First-principles data

Compound, Space group, measured, Theory, Static dielectric constant
hexagonal YScO₃, No. 194, YScO3 (amorphous): static permittivity 17 (film), DFT (PBEsol), 22.3
trigonal RaPbWO₆, No. 149, -, r2SCAN meta-GGA, 23.4